DFT results

- Si2ON2 (Cmc21), (010) surface, ending in 2 N over 2 Si, from the bulk band edges: HSE06 ionisation energy 7.83 eV
- monoclinic SrBi2O4(100) surface (#12), outermost layer Bi, subsurface 2 O, from the bulk band edges: HSE06 ionisation energy 5.22 eV
- monoclinic HgCd2S3(33-1) surface (#9), outermost layer HgCd2S3, subsurface HgCd2S3, from the bulk band edges: r2SCAN+rVV10 ionisation energy 6.14 eV
- M-YTaO4(11-1) surface, outermost layer O, subsurface Y, from the bulk band edges: HSE06 ionisation energy 6.45 eV
- KPrSiS4 (P21), (10-4) surface, ending in K (out of K2Pr2Si2) over S, half a plane of K2Pr2Si2, 2 S, S, S, S, 2 S, KPr2Si2 (out of K2Pr2Si2) and 2 S, from the bulk band edges: HSE06 (remark: 4f levels left out) ionisation energy 4.66 eV
- rhombohedral FeGaF6(01-12) surface (#148), outermost layer half a layer of F, subsurface 2 F, FeGa, 2 F and 2 F, from the bulk band edges: r2SCAN+U ionisation energy 10.84 eV
- Cu2InGaSe4 (I-4), (102) surface, ending in Se over Cu2InGaSe2, from the bulk band edges: HSE06 ionisation energy 5.64 eV
- SrCaMo2O8 (I-4m2), (101) surface, ending in O over Mo, O and 2 O, from the bulk band edges: HSE06 ionisation energy 10.32 eV